First-principles data

## Ti2HfVN4 (R3m), +3% biaxial strain in the (0001) plane
DFT (r2SCAN) results
relative change in the (0001) interplanar spacing: -2.062 %